Computed values

Crystal  System  Functional  Remark  Energy relative to the rock-salt phase [meV per formula unit]
wurtzite MgO alloyed with Be, 8 Be for Mg in 16 formula units  most stable of the configurations tested, unstressed  HSE06 on r2SCAN+rVV10 geometries  not checked against measurements; the rock-salt cell is probably only metastable; the rock-salt cell is far from its ideal form; the wurtzite cell's phonons weren't tested  -129.8
wurtzite SrO alloyed with Be, 4 Be for Sr in 16 formula units  disorder modeled by one quasirandom supercell at zero stress  HSE06 on r2SCAN+rVV10 geometries  not checked against measurements; the wurtzite cell is probably only metastable; the wurtzite cell's phonons weren't tested  52.5